Computed values

formula, space group, theory, long-wavelength index of refraction, electronic contribution to the dielectric constant, real refractive index (589 nm), birefringence Δn at long wavelengths, birefringence value (Δn) at λ = 589 nm, Abbe number
Zr3GeO8, I-42m, r2SCAN shifted to the HSE06 gap, 2.09, 4.36, 2.13, 0.068, 0.073, 43